With r²SCAN, we obtain for H solute at the (10$\bar{1}$1)[1$\bar{2}$10] symmetrical tilt grain boundary in hcp Ru (solute at its minimum-energy site, area per solute 0.66 nm²) a shortest H-Ru distance from the solute of 1.92 Å, a Bader charge of the H solute of -0.23 e and a Voronoi volume of the H solute of 7.7 Å³.